Computed values

Calculations on diffusion of interstitial I in W (tungsten) (space group Im3̄m) (HI/H₂ atmosphere at 1 bar per gas, treated as a dilute solid solution with no compound precipitation) with r2SCAN + harmonic transition-state theory (remark: not checked against measurements; the small cell strains the interstitial, raising its energy; the small cell strains the saddle, raising its energy) yield a log10 permeability in atoms/(m·s) at 100 °C of -189.8, a log10 permeability in atoms/(m·s) at 400 °C of -97.9 and a log10 permeability in atoms/(m·s) at 800 °C of -55.2. With r2SCAN+rVV10 + harmonic transition-state theory on rescaled r2SCAN geometries and vibrations, we obtain for diffusion of interstitial B in Al₃Sc (scandium trialuminide) (space group Pm3̄m) (B₂H₆/H₂ atmosphere at 1 bar per gas, treated as a dilute solid solution with no compound precipitation) (remark: not checked against measurements) a log10 permeability in atoms/(m·s) at 100 °C of -14.3 and a log10 permeability in atoms/(m·s) at 400 °C of 4.5. With r2SCAN+rVV10 + harmonic transition-state theory on rescaled r2SCAN geometries and vibrations, we obtain for F migration by the interstitial mechanism in Pd2Si (space group P-62m) (in the fastest direction, along [001], under 1 bar each of HF and H2, as if the solution stayed dilute and no compound formed) (remark: not checked against measurements) a log10 permeability in atoms/(m·s) at 100 °C of -20.9, a log10 permeability in atoms/(m·s) at 400 °C of -3.6 and a log10 permeability in atoms/(m·s) at 800 °C of 4.5. Calculations on O migration by the interstitial mechanism in Ir (space group Fm-3m) (under 1 bar of O2, as if the solution stayed dilute and no compound formed) with r2SCAN + harmonic transition-state theory (remark: this method missed its lab check on diffusivities) yield a log10 permeability in atoms/(m·s) at 100 °C of -46.8, a log10 permeability in atoms/(m·s) at 400 °C of -18.0 and a log10 permeability in atoms/(m·s) at 800 °C of -4.5. With PBEsol + harmonic transition-state theory on rescaled r2SCAN geometries and vibrations, we obtain for B migration by the interstitial mechanism in Mo (space group Im-3m) (under 1 bar each of B2H6 and H2, as if the solution stayed dilute and no compound formed) (remark: the same calculation in r2SCAN missed its lab check on diffusivities) a log10 permeability in atoms/(m·s) at 100 °C of -9.7 and a log10 permeability in atoms/(m·s) at 400 °C of 7.0.